Computed values

[LAK] C₂Ge₂PbSi₃ (Pm), P = 20 GPa: average DOS within approximately ±0.2 eV of the Fermi level = 0.221 states/eV per atom